Simulation summary

RuAlB (space group Cmcm) was studied in r2SCAN meta-GGA, where its volume equals 11.0 Å3/atom.

AuTaO3 (space group R3c) was studied in r2SCAN+rVV10, where its net spin moment equals 0.00 μB per atom.

CsCl-type MgRh (space group Pm-3m) was studied in r2SCAN meta-GGA, where its net spin moment equals 0.00 μB per atom.

Within a photodiode's simulation (drift-diffusion, with HSE06's gap and AMSET on r2SCAN's bands), In3PS3 (space group C222_1) (wavelength: 355, thickness: 2000, diameter: 50, bias: 3, gap: HSE06, bands: semilocal) is found to have a PD bandwidth of 6.41 GHz, a QE at 355 nm of 100 %, a bandwidth × quantum efficiency of 6.41 GHz and a saturation current density J_sat of 306.0 A/cm².

The (010) face of Sr3Bi2O (space group Pbam) was studied in r2SCAN+rVV10, where its E_vac − EF equals 1.83 eV.

Within phonons alone in r2SCAN, at 300 K, VMoN2 (space group P-6m2) is found to have a mean free path of conduction electrons at 300 K with the r2SCAN meta-GGA of 6.2 nm.

SrB2O4 (space group R-3c) was studied in r2SCAN+rVV10, where its crystal density equals 3.39 g cm⁻³, its energy above the convex hull of competing phases equals 36 meV/atom and its cohesive energy of the solid equals 6.60 eV/atom.

SrScO(BO3) (space group Pnma) was studied in r2SCAN meta-GGA, where its volume equals 12.5 Å3/atom.